Calculations on Ba2IrCu (R3m) with optB88-vdW (remark: doubtful) yield a mean Fermi velocity of 2.653 10⁵ m/s. With DFT (PBEsol), we obtain for Y$_{2}$RuZn (P4/mmm) (remark: doubtful) a mean Fermi velocity of 4.596 10⁵ m/s. With N12-SX, we obtain for Nb$_{2}$CrCu (Fm$\bar{3}$m) (remark: doubtful) a mean Fermi velocity of 4.197 10⁵ m/s. Calculations on ScNb$_{2}$Si (P4/mmm) (on the lattice of ScNb2Al) with optB88-vdW (remark: doubtful) yield a mean Fermi velocity of 2.926 10⁵ m/s. With r2SCAN-L, we obtain for InYSn$_{2}$ (P4/mmm) (remark: doubtful) a mean Fermi velocity of 7.435 10⁵ m/s. With r2SCAN meta-GGA, we obtain for Sc$_{2}$MgZn (P4/mmm) (remark: doubtful) a mean Fermi velocity of 2.289 10⁵ m/s. With r2SCAN meta-GGA, we obtain for SrHfAu$_{2}$ (P4/mmm) (remark: doubtful) a mean Fermi velocity of 4.217 10⁵ m/s. Calculations on Y$_{2}$TeSe (R3m) (+0.75% uniaxial strain along [11-20]) with DFT-LDA (remark: doubtful) yield a mean Fermi velocity of 2.820 10⁵ m/s. Calculations on Ag$_{3}$Cu (P4/mmm) with MS0 (remark: doubtful) yield a mean Fermi velocity of 10.35 10⁵ m/s. Calculations on Hf$_{2}$ZnCd (P4/mmm) with optB88-vdW yield a mean Fermi velocity of 3.799 10⁵ m/s. With vdW-DF-cx, we obtain for lanthanum dibromide (R3m) a mean Fermi velocity of 1.197 10⁵ m/s. Calculations on AgMgSn (I4mm) (on the lattice of AgInSn) with HSE06 hybrid DFT (remark: doubtful) yield a mean Fermi velocity of 10.12 10⁵ m/s. Calculations on La$_{2}$Au (Fm$\bar{3}$m) with DFT (PBEsol) (remark: doubtful) yield a mean Fermi velocity of 2.941 10⁵ m/s. Calculations on NbTa2Mo (F-43m) (on the lattice of NbW2Mo) with HSE06 hybrid DFT (remark: doubtful) yield a mean Fermi velocity of 7.160 10⁵ m/s. With DFT-LDA, we obtain for 1T-SiTe2 (P-3m1) (+2% uniaxial strain along [11-20], other dimensions held) a mean Fermi velocity of 4.887 10⁵ m/s. With LAK, we obtain for scandium monoxide (P6$_{3}$/mmc) (remark: doubtful) a mean Fermi velocity of 3.553 10⁵ m/s. Calculations on Ta$_{2}$AgAl (I4/mmm) with SCAN (remark: doubtful) yield a mean Fermi velocity of 4.704 10⁵ m/s. Calculations on CaAg$_{2}$Sn (P4/mmm) with r2SCAN meta-GGA (remark: doubtful) yield a mean Fermi velocity of 8.852 10⁵ m/s. Calculations on B2 MnPd (Pm-3m) (-1% biaxial strain in the (110) plane) with DFT (PBEsol) (remark: not the ground state; doubtful) yield a mean Fermi velocity of 4.867 10⁵ m/s. Calculations on WAl2Cu (P4/mmm) with HSE06 hybrid DFT (remark: doubtful) yield a mean Fermi velocity of 8.024 10⁵ m/s. With r2SCAN meta-GGA, we obtain for PtAu$_{2}$Zn (P4mm) (on the lattice of NiAu2Zn) (remark: doubtful: two programs disagree under PBEsol) a mean Fermi velocity of 10.52 10⁵ m/s. With mBEEF, we obtain for Pt$_{2}$MgGa (P4/mmm) (remark: doubtful) a mean Fermi velocity of 8.469 10⁵ m/s. Calculations on La$_{2}$YGa (P4/mmm) (on the lattice of La2YSn) with r2SCAN+SOC yield a mean Fermi velocity of 2.983 10⁵ m/s. Calculations on AgYSn$_{2}$ (P4/mmm) with r2SCAN meta-GGA (remark: doubtful) yield a mean Fermi velocity of 6.614 10⁵ m/s.